Compound & Space group & Case & Method & Result & observed \\
\hline
cubic perovskite potassium magnesium trifluoride & - & - & HSE06 & calculated energy band gap 9.1 eV & - \\
WC-type tantalum monocarbide & P-6m2, no. 187 & (11-20) facet, thickness t = 6.0 Å & PBEsol & E_vac − E_F 4.0 eV & TaC (Fm-3m): work function = 3.7 eV (vacuum work function) \\
PtPdF6 & R-3, no. 148 & (11-20) facet, thickness t = 5.3 Å & PBE & surface formation energy 0.6 J/m2 & - \\
Al2B3N5 & Cm & neutral Al vacancy (site 2 of 2), 30-atom cell & HSEsol & calculated maximum gap around the Fermi energy 1.899 eV; calculated HOMO-LUMO gap 0.612 eV; cell spin magnetic moment 3 μ_B; largest atomic spin magnetic moment 0.492 μ_B & - \\
SrZn2P2 & C2/m & - & PBEsol & ω_max(Γ) of the simulation cell 311.7 cm^-1 & - \\
NiCoSi4 & R-3m, no. 166 & - & PBEsol & cell volume per atom 13 Å^3/atom & - \\
K5RbF6 & C2/m, no. 12 & - & PET-MAD-S 1.6+D3(BJ) (machine-learned potential) & v_t (polycrystal) 2.660 km/s; Debye temperature derived from elastic moduli 329.9 K & - \\
tetragonal scheelite bismuth orthovanadate & - & (001) facet, thickness t = 11.6 Å & LDA+U & calculated lowest direct band-gap energy E_dir 2.223 eV & - \\